crystal & space group & system & functional & remark & result & experiment \\
\hline
wurtzite MgO & P6$_{3}$mc & +1.8% shear strain between [1-100] and [0001] & HSEsol & - & calculated smallest direct gap 4.890 eV & unstrained MgO (rock-salt, Fm-3m): band gap = 7.8 eV (approximate) \\
Li2AuGa & F-43m & - & optB88-vdW & - & DOS within ~0.2 eV of E$_{F}$ 0.301 states/eV per atom; Fermi-surface average of v$_{F}$ 10.21 10⁵ m/s & - \\
ordered InSb$_{0.5}$P$_{0.5}$ & P$\bar{4}$m2 & - & WC & doubtful & G$_{H}$ 22.20 GPa; VRH Young's modulus 58.31 GPa; single-crystal elastic constant C11 83.45 GPa; single-crystal elastic constant C12 32.05 GPa; single-crystal elastic constant C13 40.76 GPa; single-crystal elastic constant C33 74.40 GPa & - \\
RbCuMnN$_{2}$ & P$\bar{4}$m2 & at 1.5 GPa & DFT (LDA) & - & DOS within ~0.2 eV of E$_{F}$ 0.601 states/eV per atom; spin polarization P close to the Fermi level 26.86 %; maximum spin magnetic moment on a single atom 2.556 μ_B & - \\